Simulation summary

Q: What does DFT-PBE give for ZrTiO4 [Cmmm] (-2.4% biaxial strain in the (100) plane) (remark: doubtful)?
A: The lowest zone-center optical phonon frequency (negative if imaginary) is -33.14 1/cm.

Q: What does SevenNet-l3i5+D3(BJ) (machine-learned potential) give for B2 Ga1 In1 N4 [#111]?
A: The lowest zone-center optical phonon frequency (negative if imaginary) is 165.0 1/cm.

Q: What does DFT-r2SCAN give for a free-standing 2D crystal of O3 Sn2 Zn1 (+4% in-plane biaxial strain) (remark: doubtful: it relaxed to a cell whose proportions differ from the given one's by over 8%)?
A: The lowest zone-center optical phonon frequency (negative if imaginary) is 42.15 1/cm.

Q: What does MACE-MPA-0 (machine-learned potential) give for Ga2NAs [P3m1]?
A: The lowest zone-center optical phonon frequency (negative if imaginary) is 80.99 1/cm.

Q: What does DFT-r2SCAN give for BeO [P42/mnm]?
A: The lowest zone-center optical phonon frequency (negative if imaginary) is 188.2 1/cm and the average ε$_{∞}$ is 2.878.
In the lab, BeO (wurtzite, P63mc) shows an electronic permittivity of 3.

Task: estimate the MACE-MPA-0 (machine-learned potential) result for Ir1 Pd1 Si2 [#31].
Answer: lowest zone-center optical phonon frequency (negative if imaginary) 72.53 1/cm

Task: estimate the CHGNet 0.3.0 (machine-learned potential) result for Fe1 O1 Sr1 Te1 [#63] (remark: doubtful: it relaxed to a cell whose proportions differ from the given one's by over 8%).
Answer: lowest zone-center optical phonon frequency (negative if imaginary) 23.92 1/cm

Q: What does DFT-PBE give for Li4 O1 S1 [#215]?
A: The lowest zone-center optical phonon frequency (negative if imaginary) is 63.11 1/cm.

Q: What does PET-OMat-S (machine-learned potential) give for C2 Ga1 Ti4 Zn1 [#187]?
A: The lowest zone-center optical phonon frequency (negative if imaginary) is 76.90 1/cm.

Task: estimate the r2SCAN+rVV10 result for α-PtO$_{2}$ [#164].
Answer: lowest zone-center optical phonon frequency (negative if imaginary) 521.8 1/cm

Q: What does PET-OMat-S (machine-learned potential) give for C3 Si2 Ti1 [#119]?
A: The lowest zone-center optical phonon frequency (negative if imaginary) is 198.0 1/cm.

Task: estimate the PET-OMat-S (machine-learned potential) result for Pb2 Se2 Te1 Zn1 [#71].
Answer: lowest zone-center optical phonon frequency (negative if imaginary) -70.51 1/cm

Q: What does PBE+D3 give for wurtzite AlAs?
A: The lowest zone-center optical phonon frequency (negative if imaginary) is 68.50 1/cm.

Task: estimate the MEAM (force field) result for Fe2 Mn1 Ni3 [#123].
Answer: lowest zone-center optical phonon frequency (negative if imaginary) 81.54 1/cm

Task: estimate the DFT-r2SCAN result for Al3 Co1 [#123] ((001) plane strained biaxially by +0.8%).
Answer: lowest zone-center optical phonon frequency (negative if imaginary) 120.0 1/cm

Task: estimate the PET-OMAD-S (machine-learned potential) result for Ba1 Hf2 S6 Sr1 [#187].
Answer: lowest zone-center optical phonon frequency (negative if imaginary) -99.36 1/cm

Task: estimate the PET-OMat-S (machine-learned potential) result for C1 Ru3 Zr1 [#221] (at 6 gigapascals).
Answer: lowest zone-center optical phonon frequency (negative if imaginary) 163.7 1/cm

Task: estimate the bond-order (force field) result for Cd2 Se1 Te1 [#156] (at 2 gigapascals).
Answer: lowest zone-center optical phonon frequency (negative if imaginary) 48.98 1/cm

Q: What does DFT-PBEsol give for half-Heusler MgCuSb ((001) plane strained biaxially by +0.75%)?
A: The lowest zone-center optical phonon frequency (negative if imaginary) is 161.7 1/cm.

Task: estimate the DFT-PBEsol result for Al4 As3 P1 [#160] (+3% biaxial (0001) strain at constant perpendicular cell length).
Answer: lowest zone-center optical phonon frequency (negative if imaginary) 61.04 1/cm, average ε$_{∞}$ 9.588 and n$_{∞}$ (orientational average) 3.096

Q: What does rVV10 give for trigonal GeSb$_{4}$Te$_{7}$ (-2.4% biaxial (0001) strain at constant perpendicular cell length)?
A: The lowest zone-center optical phonon frequency (negative if imaginary) is 20.30 1/cm.

Q: What does MACE-MPA-0 (machine-learned potential) give for S1 Sn2 Te1 [#123] (at 1 gigapascals)?
A: The lowest zone-center optical phonon frequency (negative if imaginary) is -114.6 1/cm.

Q: What does PET-MAD-S 1.6 (machine-learned potential) give for SnGe7Pb4 [P3m1]?
A: The lowest zone-center optical phonon frequency (negative if imaginary) is 20.93 1/cm.

Q: What does GFN1-xTB (tight binding) give for N1 V1 [#194] ((0001) plane strained biaxially by -2%)?
A: The lowest zone-center optical phonon frequency (negative if imaginary) is 131.3 1/cm.